* CsSnClIBr in P4/mmm, 2 + 2 superlattice: DFT-r2SCAN directionally averaged hole effective mass (harmonic mean) 0.048 m₀
* defect chalcopyrite mercury gallium sulfide in I$\bar{4}$, No. 82: DFT-PBEsol directionally averaged hole effective mass (harmonic mean) 0.375 m₀
* tetragonal ordered HfGe$_{0.5}$Si$_{0.5}$O$_4$ in I$\bar{4}$, No. 82: DFT-PBEsol (remark: doubtful) directionally averaged hole effective mass (harmonic mean) 1.450 m₀
* rhombohedral ordered AgTa$_{0.5}$Nb$_{0.5}$O$_3$ in R32, No. 155, 2 + 2 superlattice: LAK directionally averaged hole effective mass (harmonic mean) 1.799 m₀
* hexagonal KGeSb in P6$_3$mc, No. 186: DFT-PBEsol (remark: doubtful: the gap is so narrow that the bands may be inverted) directionally averaged hole effective mass (harmonic mean) 0.229 m₀
* Sn2GeSiO8 in I-4: DFT-PBEsol (remark: doubtful) directionally averaged hole effective mass (harmonic mean) 8.650 m₀
* tetragonal ordered Cs$_{0.5}$Rb$_{0.5}$Br in P4/mmm, No. 123, 1 + 1 superlattice: r²SCAN+SOC (remark: doubtful) directionally averaged hole effective mass (harmonic mean) 1.204 m₀
* cubic rubidium tin tribromide (RbSnBr$_3$) in Pm$\bar{3}$m, No. 221: PBE+D3(BJ) directionally averaged hole effective mass (harmonic mean) 0.034 m₀
* ZnCdC2O6 in R32, 2 + 2 superlattice: PBE+D3(BJ) directionally averaged hole effective mass (harmonic mean) 2.070 m₀
* Zn4SeSTe2 in P3m1, 1 + 1 superlattice: PBE+D3(BJ) directionally averaged hole effective mass (harmonic mean) 0.229 m₀
* tetragonal ordered AlSb$_{0.5}$As$_{0.5}$ in P$\bar{4}$m2, No. 115, 1 + 1 superlattice: PBE+D3(BJ) directionally averaged hole effective mass (harmonic mean) 0.193 m₀
* rhombohedral ordered LiTa$_{0.5}$Nb$_{0.5}$O$_3$ in R3, No. 146, 1 + 1 superlattice: GLLB-SC directionally averaged hole effective mass (harmonic mean) 2.828 m₀